DFT results

- LiNbSO (space group Pm, no. 6): GGA-PBE V/N 16.1 Å³/atom